Simulation summary

compound, symmetry, case, theory, volume [Å³ per atom]
HfZrPtS3Se3, Cm, -, r2SCAN+D3(BJ), 22
Zn2GaBiO6, R3, -, PBEsol+D3(BJ), 11
ScPt2Zn, Fm-3m, -, mBEEF, 16
HfZr3CN2, Imm2, -, PET-OMAD-S (machine-learned potential), 14
CoTi2Te4, C2/m, -, PBEsol, 21
TcCl6, P-31m, -, rev-vdW-DF2, 23
chalcopyrite-type zinc tin antimonide, -, -, r2SCAN, 32
W2MoGa2, P4/mbm, -, PET-OMAD-S (machine-learned potential), 15
TaCo3Al2, P4/mmm, -, LDA, 12
Mg4Zn3CdSe8, C2, +4.5% uniaxial strain along [001], MACE-MPA-0 (machine-learned potential), 27
Ta4Nb3W, P4/mmm, +0.8% uniaxial strain along [100], r2SCAN, 18
hexagonal europic chloride, -, -, PBEsol, 24